Calculated properties

HSE gives EuGe6IIn11Te35 (space group P1, No. 1) a calculated VBM–CBM gap of 1.34 eV.
r²SCAN gives Al8OsRe7Si8 (space group I4mm, No. 107) a magnetic moment of 0.00 Bohr magnetons per atom.
r²SCAN gives the (10-10) LaOs surface (space group P63/mmc, No. 194) (remark: on (10−10), C next to La, H to Os) a dissociative chemisorption energy of CH4 with fragments on neighbouring sites at the r²SCAN level of -0.31 eV.
r2SCAN+rVV10 predicts that AsO2ThY (space group C2/m, No. 12) has a magnetic moment of 0.00 Bohr magnetons per atom.
r²SCAN predicts that Bi2Cu3LaO3S3 (space group Pmmn, No. 59) has a formation energy per atom of -1.27 eV per atom.
r²SCAN predicts that B2BaO4 (space group Pbcn, No. 60) has a crystal density of 3.75 g cm⁻³, a ΔE vs. competing phases of 9 meV atom⁻¹ and a cohesion energy of 6.57 eV per atom. In the lab, B2BaO4 (β, R3c) shows a density of 3.84 g/cm³ (single crystal).
r²SCAN gives Hf4N9Y4 (space group Immm, No. 71) a compression modulus of 186 GPa.
r2SCAN+rVV10 gives In4N3 (space group I-4m2, No. 119) a calculated VBM–CBM gap of 0.00 eV.
HSE gives As2Ca3Se2Sn2 (space group P-3m1, No. 164) a calculated minimum direct band gap of 0.59 eV and a calculated electronic band gap E_g with SOC included of 0.46 eV.
G0W0@r2SCAN gives alpha-B3LaO6 a calculated QP gap at the G0W0 level of 8.83 eV.
HSE gives Ag15Ge2N32P15 (space group P1, No. 1) a formation energy per atom of -0.06 eV per atom.
r2SCAN+rVV10 gives MgHg2CdS4 (space group I-42m) a volume of 24.6 Å³ per atom.